HSE gives B2 NiMn (Pm-3m) an incompressibility of 139 GPa.
GFN1-xTB (tight binding) predicts that In₃P₂As (#119) has a C44 of 26.11 GPa, a ν_VRH of 0.349, an empirically estimated Vickers hardness of 3.149 GPa, an aggregate compressional wave velocity V_P of 4.278 km/s, a S-wave velocity of the polycrystalline material of 2.058 km/s and a Debye temperature from elastic wave velocities of 229.5 K.
PET-OMat-S (machine-learned potential) predicts that CoRhRu (#25) has a volume of 13.0 Å³/atom.
LDA predicts that a two-dimensional (2D) nanosheet of SnPbSe₂ (2L, parallel, top-layer Pb over bottom-layer Sn) has an electronic density of states near the Fermi level (within about 0.2 eV) of 0.296 states/eV per atom.